[r²SCAN] MgNb₂B₆ (space group P6/mmm): formation energy = -0.60 eV per atom
[r²SCAN] ZrBeB (space group P6̄m2): volume = 11.8 Å³ per atom
[r²SCAN] EuZnGe (space group P63/mmc), (10-13) surface: surface energy = 1.04 J/m²
[r²SCAN+rVV10] K4BaSb2 (space group R-3m): density = 3.18 g/cm³, energy above competing phases = 60 meV/atom, cohesive energy = 2.34 eV/atom